Calculated properties

Ca3Pt3Al [Cmcm] by r²SCAN => volume 21.9 Å³ per atom
Mg4NiSn [Immm] by r²SCAN => volume 20.4 Å³ per atom
CsNpBr6 [R-3m] by r2SCAN+U => volume 39.2 Å³ per atom
zirconium zinc aluminum carbide (Zr$_{4}$ZnAlC$_{2}$) [P$\bar{6}$m2, hexagonal] by r²SCAN => volume 17.2 Å³ per atom
intermetallic TiNbSn [P6$_{3}$/mmc, hexagonal] by r²SCAN => volume 18.4 Å³ per atom
intermetallic CaLa$_{2}$Sc$_{2}$In$_{5}$ [P4/mbm, tetragonal] by r²SCAN => volume 27.1 Å³ per atom
ordered Cs$_{1.5}$Rb$_{0.5}$Te [P$\bar{4}$m2, tetragonal] by r2SCAN+rVV10 => volume 56.3 Å³ per atom
lithium barium arsenide (Li$_{4}$BaAs$_{2}$) [R$\bar{3}$m, rhombohedral] by r²SCAN => volume 20.7 Å³ per atom